With r2SCAN0, we obtain for Ba3Lu4O9 (R32) a magnetic moment of 0.00 μ_B/atom.
Calculations on Sm4IrTl (F-43m) with r2SCAN meta-GGA (remark: 4f moments left out) yield a magnetic moment of 0.00 μ_B/atom.
Calculations on Tb2CTe (R-3m) with r2SCAN meta-GGA (remark: 4f moments left out) yield a magnetic moment of 0.00 μ_B/atom.
With r2SCAN meta-GGA, we obtain for Mg3Hg2Se5 (C2) a magnetic moment of 0.00 μ_B/atom.
Calculations on LaPd4Sb2 (P42/mnm) with r2SCAN meta-GGA yield a magnetic moment of 0.00 μ_B/atom.
With r2SCAN meta-GGA, we obtain for Sc2MgHf (Pmm2) (remark: the magnetic order is undecided) a magnetic moment of 0.00 μ_B/atom.
Calculations on Ba4P2O (Pbca) with r2SCAN+rVV10 yield a magnetic moment of 0.00 μ_B/atom.
With r2SCAN+rVV10, we obtain for orthorhombic As2O5 a magnetic moment of 0.00 μ_B/atom.
Calculations on CrP2O7 (P21) with r2SCAN meta-GGA yield a magnetic moment of 0.20 μ_B/atom.
Calculations on Ca3Mo2O9 (C2/c) with HSE06 hybrid DFT yield a magnetic moment of 0.00 μ_B/atom.
With r2SCAN+rVV10, we obtain for GeBrF (Pnma) a magnetic moment of 0.00 μ_B/atom.
Calculations on WSb14O24 (P1) with HSE06 hybrid DFT yield a magnetic moment of 0.00 μ_B/atom.
With r2SCAN meta-GGA, we obtain for CuGaTeS (Cc) a magnetic moment of 0.00 μ_B/atom.
With r2SCAN meta-GGA, we obtain for Sc4TiN5 (R-3m) a magnetic moment of 0.00 μ_B/atom.
Calculations on columbite-type MgV2O6 with r2SCAN meta-GGA yield a magnetic moment of 0.00 μ_B/atom.
Calculations on MnBrF (Pmmn) with r2SCAN meta-GGA yield a magnetic moment of 0.00 μ_B/atom.